Calculated properties

crystal	space group	method	ΔH$_{f}$ [eV atom⁻¹]
orthorhombic CsTbMgTe$_{3}$	No. 63	HSE06	-1.44
hexagonal FeInO$_{3}$	-	HSEsol	-1.74
double perovskite strontium yttrium niobate	-	r2SCAN	-3.40
monoclinic Nd$_{4}$Mg$_{3}$Co$_{2}$	No. 10	r2SCAN	-0.06